Task: estimate the r²SCAN result for Cd5HgSe6 (space group P31m) (remark: doubtful).
Answer: κph(300 K) perpendicular to the c axis 1.974 W m⁻¹ K⁻¹ and orientation-averaged phonon thermal conductivity at 300 K for isotopically pure material 2.121 W m⁻¹ K⁻¹

Task: estimate the r²SCAN result for HfSn3S6Se2 (space group R-3m) (remark: doubtful: two programs disagree under PBEsol).
Answer: κph(300 K) perpendicular to the c axis 2.966 W m⁻¹ K⁻¹

Q: What does PBEsol give for AgBGeO4 (space group I-4) (remark: doubtful: two programs disagree under PBEsol)?
A: The κph(300 K) perpendicular to the c axis is 4.261 W m⁻¹ K⁻¹.

Task: estimate the PBEsol result for Ga2PBi (space group P-4m2) (remark: doubtful: two programs disagree under PBEsol).
Answer: κph(300 K) perpendicular to the c axis 10.02 W m⁻¹ K⁻¹